First-principles data

* bare (0001) surface of α-quartz SiO2, capped by siloxane (Si–O–Si) bridges, etch step (*O)3SiF + H2O(g) → (*O)2SiF(OH) + *OH (H2O breaking the Si-O back bond; once the site has reacted with 1 HF), computational cell spanning 1.44 nm² in the surface plane: RPBE//r2SCAN+rVV10 (remark: r2SCAN+rVV10 missed its lab check on barriers) activation barrier relative to the adsorbed reactants 1.34 eV, TS energy relative to isolated reactants 1.38 eV, reverse barrier 0.96 eV, overall forward barrier (maximum energy rise between any two states in reaction order) 1.38 eV